Within DFT (r2SCAN), Mg4In2Ga5 (space group P2/m) is found to have a mean Bader basin volume (Mg) of 6.7 Å³, a mean Bader basin volume (In) of 29.6 Å³ and a mean Bader basin volume (Ga) of 26.7 Å³.
CsAgCuCl4 (space group P21/m) was studied in r2SCAN+U+rVV10, where its mean Bader basin volume (Cs) equals 36.6 Å³, its mean Bader basin volume (Ag) equals 19.1 Å³, its mean Bader basin volume (Cu) equals 12.0 Å³ and its mean Bader basin volume (Cl) equals 29.2 Å³.
Within r2SCAN+rVV10, Li2LaYTe4 (space group P2/m) is found to have a mean Bader basin volume (Li) of 4.4 Å³, a mean Bader basin volume (La) of 22.9 Å³, a mean Bader basin volume (Y) of 16.6 Å³ and a mean Bader basin volume (Te) of 47.8 Å³.
Within r2SCAN+rVV10, C9H12BIO5 (space group No. 2) is found to have a mean Bader basin volume (C) of 9.5 Å³, a mean Bader basin volume (H) of 5.5 Å³, a mean Bader basin volume (B) of 2.1 Å³, a mean Bader basin volume (O) of 14.9 Å³ and a mean Bader basin volume (I) of 45.1 Å³.
Within DFT (r2SCAN), MgIrO4 (space group P21/c) is found to have a mean Bader basin volume (Mg) of 4.6 Å³, a mean Bader basin volume (Ir) of 10.6 Å³ and a mean Bader basin volume (O) of 12.4 Å³.
Within r2SCAN+rVV10, Rb2CuTe2 (space group No. 12) is found to have a mean Bader basin volume (Rb) of 29.7 Å³, a mean Bader basin volume (Cu) of 20.3 Å³ and a mean Bader basin volume (Te) of 49.4 Å³.
Within r2SCAN+rVV10, La6SnAs4 (space group No. 63) is found to have a mean Bader basin volume (La) of 25.9 Å³, a mean Bader basin volume (Sn) of 49.2 Å³ and a mean Bader basin volume (As) of 35.7 Å³.
Within DFT (r2SCAN), La4PdPt3 (space group Pmm2) is found to have a mean Bader basin volume (La) of 22.1 Å³, a mean Bader basin volume (Pd) of 26.9 Å³ and a mean Bader basin volume (Pt) of 29.2 Å³.
Within DFT (r2SCAN), Fe6Rh3N (space group No. 166) is found to have a mean Bader basin volume (Fe) of 10.7 Å³, a mean Bader basin volume (Rh) of 16.4 Å³ and a mean Bader basin volume (N) of 8.8 Å³.
Within r2SCAN+U, Na2Cu(CO3)(SO4) (space group P21/m) is found to have a mean Bader basin volume (Na) of 8.8 Å³, a mean Bader basin volume (Cu) of 9.9 Å³, a mean Bader basin volume (C) of 3.4 Å³, a mean Bader basin volume (S) of 3.5 Å³ and a mean Bader basin volume (O) of 16.2 Å³.
Within DFT (r2SCAN), MgInAlS4 (space group No. 82) is found to have a mean Bader basin volume (Mg) of 6.4 Å³, a mean Bader basin volume (In) of 18.8 Å³, a mean Bader basin volume (Al) of 5.2 Å³ and a mean Bader basin volume (S) of 34.5 Å³.
HoNiSb (space group No. 216) was studied in DFT (r2SCAN), where its mean Bader basin volume (Ho) equals 16.2 Å³, its mean Bader basin volume (Ni) equals 16.4 Å³ and its mean Bader basin volume (Sb) equals 29.5 Å³.
TlRuO3 (space group No. 148) was studied in r2SCAN+rVV10, where its mean Bader basin volume (Tl) equals 27.9 Å³, its mean Bader basin volume (Ru) equals 10.1 Å³ and its mean Bader basin volume (O) equals 13.3 Å³.
Within r2SCAN+rVV10, GeSbCl (space group P2/m) is found to have a mean Bader basin volume (Ge) of 21.1 Å³, a mean Bader basin volume (Sb) of 35.0 Å³ and a mean Bader basin volume (Cl) of 33.1 Å³.
Within DFT (r2SCAN), CaFe4Sn6 (space group I-42m) is found to have a mean Bader basin volume (Ca) of 14.5 Å³, a mean Bader basin volume (Fe) of 13.9 Å³ and a mean Bader basin volume (Sn) of 25.7 Å³.
Sc8CuGa2 (space group No. 12) was studied in DFT (r2SCAN), where its mean Bader basin volume (Sc) equals 15.7 Å³, its mean Bader basin volume (Cu) equals 35.4 Å³ and its mean Bader basin volume (Ga) equals 35.4 Å³.